{"formula": "trigonal Ti₄CSb₂N", "sg": "P-3m1, trigonal", "xc": "PET-OMAD-S (machine-learned potential)", "V/N [Å3/atom]": 14.3}